- La6SeS5 (C2/m): r2SCAN+rVV10 46 component of the elastic stiffness tensor in Voigt notation 32.2 GPa
- RhNi<sub>3</sub>S<sub>6</sub> (R3, no. 146): r2SCAN meta-GGA saturation magnetic polarisation J<sub>s</sub> 0.23 T, electron spin polarisation at ε<sub>F</sub> 72 %
- Sn<sub>3</sub>Co<sub>2</sub>Sc<sub>3</sub> (Cmcm, no. 63): r2SCAN meta-GGA formation enthalpy -0.47 eV atom⁻¹
- Am<sub>3</sub>AlNiS<sub>7</sub> (P6<sub>3</sub>, no. 173): r2SCAN meta-GGA net spin moment 1.50 μB per atom
- Co<sub>2</sub>ScSi<sub>4</sub> (Pnma, no. 62): r2SCAN meta-GGA real part of the dielectric constant at a wavelength of 633 nm 13, imaginary part of the dielectric function at 633 nm 20
- Co<sub>3</sub>MoHf<sub>2</sub> (P6<sub>3</sub>/mmc, no. 194): r2SCAN meta-GGA Hf 5d PDOS at E<sub>F</sub> (states/eV/Hf atom) 0.47, Mo 4d PDOS at E<sub>F</sub> (states/eV/Mo atom) 0.58, Co 3d PDOS at E<sub>F</sub> (states/eV/Co atom) 0.53
- C<sub>14</sub>H<sub>28</sub>N<sub>2</sub>O<sub>4</sub> (P-1, no. 2): r2SCAN+rVV10 11 component of the elastic stiffness tensor in Voigt notation 31.0 GPa, 12 component of the elastic stiffness tensor in Voigt notation 10.7 GPa, 13 component of the elastic stiffness tensor in Voigt notation 11.3 GPa, 22 component of the elastic stiffness tensor in Voigt notation 25.4 GPa, 23 component of the elastic stiffness tensor in Voigt notation 11.6 GPa, 33 component of the elastic stiffness tensor in Voigt notation 22.3 GPa
- La2MgSb4 (P-4m2): r2SCAN+rVV10 cell volume per atom 30.6 A^3/atom
- CoZnCs<sub>6</sub>O<sub>5</sub> (Cm, no. 8): r2SCAN+U+rVV10 Bader volume averaged over Cs sites 33.9 Å^3, Bader volume averaged over Zn sites 15.2 Å^3, Bader volume averaged over Co sites 16.7 Å^3, Bader volume averaged over O sites 17.6 Å^3
- Ga<sub>2</sub>Pd<sub>2</sub>LaBa (P-3m1, no. 164): r2SCAN meta-GGA Ba 5p PDOS per atom integrated over occupied states 5.9, normalized first moment of the occupied Ba 5p projected density of states about E<sub>F</sub> -13.82 eV, La 5d PDOS per atom integrated over occupied states 2.1, normalized first moment of the occupied La 5d projected density of states about E<sub>F</sub> -2.48 eV, La 4f PDOS per atom integrated over occupied states 0.2, normalized first moment of the occupied La 4f projected density of states about E<sub>F</sub> -1.93 eV
- K2AuO2 (I4/mmm): HSE06 hybrid DFT theoretical band gap 1.48 eV
- RhRuLaAs<sub>2</sub> (I-4m2, no. 119): r2SCAN meta-GGA average Bader charge of La 1.55 e, average Bader charge of Ru -0.21 e, average Bader charge of Rh -0.39 e, average Bader charge of As -0.48 e
- LuCm<sub>3</sub>V<sub>4</sub>O<sub>16</sub> (C222, no. 21): r2SCAN meta-GGA EFG V<sub>zz</sub> (Lu) 10.9 ×10²¹ V/m², EFG asymmetry parameter η at the Lu site 0.32, magnitude of C<sub>Q</sub>(Lu) 916 MHz, highest ν<sub>NQR</sub>(Lu) 194 MHz
- CoMgBiO<sub>5</sub> (P2<sub>1</sub>/c, no. 14): HSE06 hybrid DFT max abs(m) in Co atomic spheres 2.96 Bohr magnetons, max abs(m) in O atomic spheres 0.22 Bohr magnetons
- RhTi<sub>2</sub>Ge<sub>2</sub> (P4/mbm, no. 127): r2SCAN meta-GGA elastic shear modulus 98.0 GPa, Young's modulus (Y) 245 GPa, Poisson's ratio ν 0.25, mass density 7.38 g/cm³, B 162 GPa, universal elastic anisotropy (A<sub>U</sub>) 0.14
- GaIn<sub>3</sub>Pd<sub>4</sub>Ba<sub>2</sub> (P-4m2, no. 115): r2SCAN meta-GGA In 5p PDOS per atom integrated over occupied states 2.1, normalized first moment of the occupied In 5p projected density of states about E<sub>F</sub> -2.36 eV, Ga 4s PDOS per atom integrated over occupied states 1.4, normalized first moment of the occupied Ga 4s projected density of states about E<sub>F</sub> -5.95 eV, Ga 4p PDOS per atom integrated over occupied states 2.1, normalized first moment of the occupied Ga 4p projected density of states about E<sub>F</sub> -2.44 eV
- TlNaF<sub>2</sub> (P4/nmm, no. 129): r2SCAN+rVV10 cell volume per atom 16.6 A^3/atom
- monocalcium gallate (Fd-3m, no. 227): r2SCAN meta-GGA electron effective mass 0.32 m_e
- AuSr<sub>3</sub>N (Pm-3m, no. 221): r2SCAN+rVV10 11 component of the elastic stiffness tensor in Voigt notation 97.6 GPa, 12 component of the elastic stiffness tensor in Voigt notation 22.0 GPa, 44 component of the elastic stiffness tensor in Voigt notation 19.4 GPa
- La<sub>2</sub>H<sub>5</sub> (I4<sub>1</sub>/amd, no. 141): r2SCAN meta-GGA interband ε<sub>2</sub> at 3 eV 3.4, interband ε<sub>2</sub> at 5 eV 5.6
- C18H26Lu2N2O20 (P-1): r2SCAN+rVV10 in-plane electron effective mass 8.2 m_e, DOS effective mass m<sub>d</sub>* of the conduction band 5.0 m_e, effective density of states for electrons at T = 300 K 2.8e+20 cm^-3, gap to the next-higher conduction band 0.26 eV, valence-band hole effective mass 20 m_e, in-plane hole effective mass m*<sub>h</sub>,∥ 22 m_e
- LiUSb2S6 (P21/c, #14): r2SCAN+rVV10 EFG V<sub>zz</sub> (Li) -0.064 ×10²¹ V/m², EFG asymmetry parameter η at the Li site 0.69, magnitude of C<sub>Q</sub>(Li) 0.062 MHz, highest ν<sub>NQR</sub>(Li) 0.034 MHz, EFG V<sub>zz</sub> (Sb) -14.5 ×10²¹ V/m², EFG asymmetry parameter η at the Sb site 0.17
- AuPd<sub>3</sub>Sr<sub>2</sub> (R-3m, no. 166): r2SCAN meta-GGA interband ε<sub>2</sub> at 3 eV 9.7, interband ε<sub>2</sub> at 5 eV 5.2
- Ti<sub>3</sub>LaO<sub>7</sub> (P2<sub>1</sub>/m, no. 11): r2SCAN+U 46 component of the elastic stiffness tensor in Voigt notation -13.6 GPa